First-principles data

Task: estimate the HSEsol result for a neutral tin-site vacancy in UNi2Sn (space group Fm-3m) (periodic cell with 32 atoms).
Answer: N(E) within ~0.4 eV of EF 0.530 states/eV per atom, spin polarization near the Fermi level 33.34 %, total magnetic moment per cell 15.07 μ_B and maximum spin magnetic moment on a single atom 1.863 μ_B

Task: estimate the DFT-PBEsol result for V substituting for Mn in L12 MnNi3 (space group Pm-3m) (1 in 8) (remark: doubtful).
Answer: total magnetic moment per cell 31.66 μ_B

Q: What does DFT (LDA) give for MnFeSn4 (space group I422)?
A: The calculated energy gap is 0.00 eV.

Task: estimate the DFT-PBEsol result for Hf6Si2P (space group P-62m) (remark: without LO-TO splitting).
Answer: maximum zone-center phonon frequency (no LO-TO splitting) 407 cm^-1

Task: estimate the DFT (LDA) result for an atomically thin sheet of CoTeI (space group Pmmn) (number of layers: 1).
Answer: formation energy per atom -0.23 eV atom⁻¹

Q: What does DFT-r2SCAN give for the (010) MnFeS3 surface (space group P21/m) (4.8 Å thick)?
A: The N(E) within ~0.2 eV of EF is 0.243 states/eV per atom, the spin polarization near the Fermi level is 96.35 % and the maximum spin magnetic moment on a single atom is 3.764 μ_B.

Task: estimate the AFQMC result for KBaHgSb (space group F-43m).
Answer: cohesive energy of the solid 2.276 eV atom⁻¹

Task: estimate the HSEsol result for the (010) Sr2PdAuIn4 surface (space group Amm2) (11.4 Å thick).
Answer: E_vac − EF 3.59 eV